Calculated properties

Formula; System; Method; Remark; Result
Si(100)-(2×1), with one H on each dimer atom; reaction Mo(cht)(CO)3 → Mo(cht)(CO)2* + CO (Mo(cht)(CO)3 = tricarbonyl(cycloheptatriene)molybdenum), 1.18 nm² cell, gas at 10 Pa; transition-state theory on optB88-vdW//r2SCAN+rVV10; "r2SCAN+rVV10 missed its lab check on sticking probabilities; with estimated vibrations"; "log10 of the site-normalised net rate (s⁻¹) at 150 °C, parallel reactions not considered -11.0; log10 of the site-normalised net rate (s⁻¹) at 250 °C, parallel reactions not considered -9.1; log10 of the site-normalised net rate (s⁻¹) at 350 °C, parallel reactions not considered -7.7; log10 of the site-normalised net rate (s⁻¹) at 450 °C, parallel reactions not considered -6.7"
4H-SiC; complex of a carbon self-interstitial and interstitial nitrogen, 4H polytype, charge +1, Cs symmetry, atom: the defect's N, with 1 C and 3 Si as neighbours; r²SCAN; -; "largest principal self-force constant with all other atoms frozen 42.2 eV/Å²; self-force constant along the middle principal axis with the rest of the lattice frozen 27.2 eV/Å²; on-site force constant along the softest direction (all other atoms fixed) 21.7 eV/Å²"